First-principles data

Formula	Functional	Barrier height for holes going from the film to the substrate [eV]	Barrier height for electrons going from the substrate to the film [eV]
R-3 La<sub>4</sub>Ti<sub>3</sub>O<sub>12</sub>(10-14)/I-42d CuBSe<sub>2</sub>(101) heterojunction	r2SCAN+rVV10 with HSE06 band edges	-2.09	0.0626
Fm-3m CaS(100)/Pnma SrZrO<sub>3</sub>(010) heterojunction	r2SCAN+rVV10 with HSE06 band edges	1.82	-0.0889
I4<sub>1</sub>/amd ScPO<sub>4</sub>(110)/P4<sub>2</sub>/mnm SnO<sub>2</sub>(101) heterojunction	r2SCAN+rVV10 with HSE06 band edges	-0.686	3.17
Fm-3m AgBr(110) on P-1 Te3SeO8(001)	r2SCAN+rVV10 with HSE06 band edges	1.45	-0.522
Fm-3m Na<sub>2</sub>O(111)/Fm-3m CeO<sub>2</sub>(111) heterojunction	r2SCAN+rVV10 with HSE06 band edges	0.741	0.855
R-3m LaCuO<sub>2</sub>(01-12)/P-4m2 Si<sub>3</sub>Ge(110) [diamond structure (100)] heterojunction	r2SCAN+rVV10 with HSE06 band edges	-1.85	1.14
F-43m CuCl(110)/I-42d CuGaS<sub>2</sub>(110) heterojunction	r2SCAN+rVV10 with HSE06 band edges	0.0112	0.191
P6<sub>3</sub>/mmc WSe<sub>2</sub>(0001)/R-3m AgScO<sub>2</sub>(0001) heterojunction	r2SCAN+rVV10 with HSE06 band edges	-0.321	-2.43
P-3m1 CaCd2P2(10-11) on P63mc BeO(10-10)	r2SCAN+rVV10 with HSE06 band edges	4.35	-3.62
Fm-3m K<sub>2</sub>Se(110)/Pbca HfO<sub>2</sub>(010) heterojunction	r2SCAN+rVV10 with HSE06 band edges	1.92	-1.13
P-3m1 Rb<sub>2</sub>PtC<sub>2</sub>(10-10)/P31c Si<sub>3</sub>N<sub>4</sub>(10-10) heterojunction	r2SCAN+rVV10 with HSE06 band edges	0.958	-3.70
Pnna BiTaO<sub>4</sub>(110)/F-43m BAs(110) heterojunction	r2SCAN+rVV10 with HSE06 band edges	-3.51	-1.05
Pmc2<sub>1</sub> ScAlN<sub>2</sub>(100) [wurtzite (11-20)]/Cmcm CsCuO(110) heterojunction	r2SCAN+rVV10 with HSE06 band edges	-0.654	1.37
P-6m2 InSe(0001)/Pnma GeS(001) heterojunction	r2SCAN+rVV10 with HSE06 band edges	-0.606	-1.19
Pmc2<sub>1</sub> InGaN<sub>2</sub>(110) [wurtzite (10-10)]/I4/mmm Bi<sub>2</sub>O<sub>2</sub>Se(112) heterojunction	r2SCAN+rVV10 with HSE06 band edges	-0.115	0.531
I-42d CuGaS<sub>2</sub>(110)/Fm-3m LiBr(110) heterojunction	r2SCAN+rVV10 with HSE06 band edges	2.13	-1.82